* PF3(a) → PF2(a) + F(a) on the Si-terminated (112) face of the tetragonal polymorph of MoSi2: rev-vdW-DF2 length of the breaking P-F bond in the transition state 1.75 Å, imaginary frequency of the transition state (magnitude, rigid slab) 71 cm^-1, net adsorbate charge at the transition state from Bader analysis -0.49 e, change in forward activation energy on including zero-point energy -0.03 eV
* pristine W(110), reaction C2H5O* + H2O → EtOH + OH* at a full inhibitor layer of ethanol (bound by EtOH → C2H5O* + ½ H2; 6.7 per nm²), supercell area 1.48 nm², p_gas = 10 Pa: transition-state theory on r²SCAN+rVV10 (remark: this method missed its lab check on layers' densities and losses) log kb (base 10, backward reaction, s⁻¹) at 250 °C 13.0, log10 of the reactive uptake coefficient at 250 °C -0.1